Crystal  Method  Remark  Result
reaction CH2CH(CH2)O* + O* → CH2CH(CH)O* + OH* on the Mo(111) surface  harmonic transition-state theory on r²SCAN+rVV10//rev-vdW-DF2  the same calculation in rev-vdW-DF2 missed its lab check on barriers  common logarithm of the rate constant of the forward reaction in s⁻¹ per site, at 200 °C and unit coverages -0.4; common logarithm of the rate constant of the forward reaction in s⁻¹ per site, at 300 °C and unit coverages 2.0; common logarithm of the rate constant of the forward reaction in s⁻¹ per site, at 400 °C and unit coverages 3.6; log10 of the reverse rate coefficient in s⁻¹ per surface site at 300 °C, for unit coverages of the reacting species 4.0
the reaction CH2NH2* → CH2* + NH2* on Ru(10-11)  harmonic transition-state theory on rev-vdW-DF2  this method missed its lab check on barriers  log10 of the forward rate coefficient in s⁻¹ at 200 °C 3.1; log10 of the forward rate coefficient in s⁻¹ at 300 °C 5.0; log10 of the forward rate coefficient in s⁻¹ at 400 °C 6.3; log10 of the reverse rate coefficient in s⁻¹ per surface site at 300 °C, for unit coverages of the reacting species -2.4